CuCd2O3 in Immm by r2SCAN+U → ρ 7.73 g/cm³
chalcopyrite-type LiPN2 by r2SCAN+rVV10 → magnetic moment per atom 0.00 Bohr magnetons per atom